Computed values

## ScTiSnN (P-3m1)
r²SCAN results
unit cell dimension a: 3.225 angstrom
lattice parameter c: 13.91 angstrom

## AgAl3 (P4/nmm), (100) surface, 10.1 Å film
GGA-PBEsol results
WF: 4.2 eV

## SiO2 (P6322), hydrogen replacing oxygen (site 1 of 2), 1 out of 24
GGA-PBEsol results
energy of substitution: 6.6 eV

## YZrP2 (R-3m)
rMS-RPBEl results
density of states within about 0.2 eV of the Fermi energy: 0.374 states/eV per atom
avg. Fermi velocity v_F: 6.496 10⁵ m/s